First-principles data

Task: estimate the PET-OMAD-S (machine-learned potential) result for Cu₃Ag₂ (No. 129).
Answer: E_form 0.04 eV atom⁻¹